Simulation summary

crystal	case	method	remark	D_0 [eV]
gas-phase GeHFCl₂ fragmenting into GeHFCl and atomic chlorine	-	B2GP-PLYP-D3(BJ)//ωB97X-D3(BJ)	not checked against measurements	4.02
gas-phase dissociation Si(nPr)(OMe)2 → Si(nPr)(OMe) + OCH3	-	r2SCAN-D4//ωB97X-D3(BJ)	not checked against measurements	3.44
gas-phase dissociation Et2S2 → CH3CH2S + CH3CH2S	parent molecule: diethyl disulfide	ωB97M-V//ωB97X-D3(BJ)	not checked against measurements	2.78
the gas-phase dissociation Si(allyl)Cl3 → SiCl3 + allyl	-	B2GP-PLYP-D3(BJ)//ωB97X-D3(BJ)	not checked against measurements	3.29
gas-phase dissociation MoO2Cl2(py) → MoOCl2(py) + O	py: pyridine	PBE0-D3(BJ)//ωB97X-D3(BJ)	not checked against measurements; a ground state's spin is unsure	5.30
gas-phase dissociation RuCp(allyl)(CO) → RuCp(allyl) + CO	-	r2SCAN-D4//ωB97X-D3(BJ)	not checked against measurements	2.39
gas-phase TaI₂ fragmenting into TaI and atomic iodine	-	r2SCAN-D4//ωB97X-D3(BJ)	not checked against measurements; includes a large, rough spin-orbit shift; a ground state's spin is unsure	3.95
gas-phase dissociation SiH(OMe)3 → SiH(OMe)2 + OCH3	-	CCSD(T)//ωB97X-D3(BJ)	not checked against measurements	5.30
gas-phase dissociation Mo(EtCp)(NO) → Mo(NO) + EtCp	-	B2GP-PLYP-D3(BJ)//ωB97X-D3(BJ)	not checked against measurements; a ground state's spin is unsure; spin-contaminated	3.86
gas-phase AlH(PH₃) fragmenting into Al(PH₃) and atomic hydrogen	-	ωB97M-V//ωB97X-D3(BJ)	not checked against measurements	3.07
gas-phase dissociation MoO2(NEt2) → MoO(NEt2) + O	-	r2SCAN-D4//ωB97X-D3(BJ)	not checked against measurements	6.80
gas-phase dissociation GaMe(NMe2) → GaMe + NMe2	-	ωB97M-V//ωB97X-D3(BJ)	not checked against measurements	1.46
Hf(SH)₄(g) dissociating to Hf(SH)₃(g) and SH(g)	-	ωB97M-V//ωB97X-D3(BJ)	not checked against measurements	4.12
fragmentation of ScI into scandium and iodine atoms in the vapor phase	-	r2SCAN-D4//ωB97X-D3(BJ)	not checked against measurements; includes a large, rough spin-orbit shift; a ground state's spin is unsure	3.55
gas-phase dissociation SnH2(OMe2) → SnH2 + Me2O	-	PBE0-D3(BJ)//ωB97X-D3(BJ)	not checked against measurements	0.62
the gas-phase dissociation GaMe(hfac) → Ga(hfac) + CH3	hfac: hexafluoroacetylacetonato	ωB97M-V//ωB97X-D3(BJ)	not checked against measurements	1.34
gas-phase dissociation ZnHMe → ZnH + CH3	-	CCSD(T)//ωB97X-D3(BJ)	not checked against measurements	3.23
gas-phase dissociation Si(O)MeCl → SiMeCl + O	-	B2GP-PLYP-D3(BJ)//ωB97X-D3(BJ)	not checked against measurements	6.15
the gas-phase dissociation MoCl2(OEt) → MoCl2 + OEt	-	ωB97M-V//ωB97X-D3(BJ)	not checked against measurements; a structure keeps a stray imaginary mode	3.81
gas-phase dissociation Ru(Me-amd)2 → Ru(Me-amd) + Me-amd	Me-amd: N,N'-dimethylacetamidinato	r2SCAN-D4//ωB97X-D3(BJ)	not checked against measurements; a ground state's spin is unsure	4.50
gas-phase dissociation Hmmp → CH3OCH2C(CH3)2 + OH	parent molecule: 1-methoxy-2-methyl-2-propanol	B2GP-PLYP-D3(BJ)//ωB97X-D3(BJ)	not checked against measurements	4.04
gas-phase dissociation GeHEt3 → GeEt3 + H	-	r2SCAN-D4//ωB97X-D3(BJ)	not checked against measurements	3.49
gas-phase dissociation AlMe(OtBu) → Al(OtBu) + CH3	-	B2GP-PLYP-D3(BJ)//ωB97X-D3(BJ)	not checked against measurements	1.33
gas-phase dissociation ZrCl2(NEt2) → ZrCl(NEt2) + Cl	-	B2GP-PLYP-D3(BJ)//ωB97X-D3(BJ)	not checked against measurements; a ground state's spin is unsure	5.46